First-principles data

At the ωB97M-V//ωB97X-D3(BJ) level, the gas-phase dissociation BH3(OH2)⁻ (in loosely held pieces) → BH2(OH2)⁻ (as loosely held pieces) + H (remark: not checked against measurements; the ion is at best metastable; a dipole-bound anion wouldn't show in this basis) shows an energy change on dissociation at 0 K of 0.84 eV. According to ωB97M-V//ωB97X-D3(BJ), gas-phase fragmentation of the HfF2(NH2)⁻ anion to HfF(NH2)⁻ and atomic fluorine (remark: not checked against measurements) has an energy change on dissociation at 0 K of 7.09 eV. At the ωB97M-V//ωB97X-D3(BJ) level, the gas-phase dissociation SiH3(NEtMe)⁺ → SiH2(NEtMe) + H⁺ (remark: not checked against measurements) shows an energy change on dissociation at 0 K of 9.29 eV. At the ωB97M-V//ωB97X-D3(BJ) level, the gas-phase dissociation SnMe4⁺ → SnMe3 + CH3⁺ (remark: not checked against measurements) shows an energy change on dissociation at 0 K of 4.11 eV. According to ωB97M-V//ωB97X-D3(BJ), the gas-phase dissociation Ga(acac)2⁻ (rearranged) → Ga(acac) + acac⁻ (acac: acetylacetonato) (remark: not checked against measurements) has an energy change on dissociation at 0 K of 1.04 eV. At the ωB97M-V//ωB97X-D3(BJ) level, loss of F⁻ from gaseous SiF2Br⁻ to give SiFBr (remark: not checked against measurements) shows an energy change on dissociation at 0 K of 3.97 eV. According to ωB97M-V//ωB97X-D3(BJ), the gas-phase dissociation Ge(OEt)4⁺ → Ge(OEt)3⁺ + OEt (remark: not checked against measurements; a structure keeps a stray imaginary mode) has an energy change on dissociation at 0 K of 1.50 eV. According to ωB97M-V//ωB97X-D3(BJ), the gas-phase dissociation TeOBr⁺ → TeBr + O⁺ (remark: not checked against measurements) has an energy change on dissociation at 0 K of 8.10 eV. According to ωB97M-V//ωB97X-D3(BJ), the gas-phase dissociation PbO⁻ → Pb⁻ + O (remark: not checked against measurements) has an energy change on dissociation at 0 K of 4.26 eV. At the ωB97M-V//ωB97X-D3(BJ) level, the gas-phase dissociation TaCl5(thf)⁺ → TaCl5 + THF⁺ (thf: tetrahydrofuran) (remark: not checked against measurements) shows an energy change on dissociation at 0 K of 0.90 eV. According to ωB97M-V//ωB97X-D3(BJ), the gas-phase reaction WCl5(OH2)⁻ → WCl5⁻ + H2O (remark: not checked against measurements) has an energy change on dissociation at 0 K of 0.60 eV. According to ωB97M-V//ωB97X-D3(BJ), loss of Br⁻ from gaseous SeBr4⁻ to give SeBr3 (remark: not checked against measurements) has an energy change on dissociation at 0 K of 1.60 eV.